First-principles data

Crystal & Symmetry & Case & Functional & Result \\
\hline
Gd3AlC & Pm-3m & - & optB88-vdW+U+SOC & net spin moment 4.2 Bohr magnetons per atom \\
PbTa2 & I4/mmm & -2.4% (110) biaxial strain & DFT (PBEsol) & calculated electronic band gap 0.0 eV \\